formula, system, method, remark, formation energy (charge -1) [eV]
interstitial fluorine in amorphous indium gallium zinc oxide (In:Ga:Zn = 3:2:1), "at a site where it rests at charge -1 as a fluoride ion, with F bonded to In at 2.11 Å, Zn at 2.23 Å, In at 2.28 Å, Zn at 2.37 Å, Fermi level at the conduction band minimum, against ½F2", HISS, a learned potential made the glass; not checked against measurements; one site in one model, -3.27